Computed values

| Compound | Symmetry | Method | Electronic density of states near the Fermi level (within about 0.4 eV) [states/eV per atom] |
|---|---|---|---|
| Ti3CN2 | P2_1/m, No. 11 | PBEsol | 0.348 |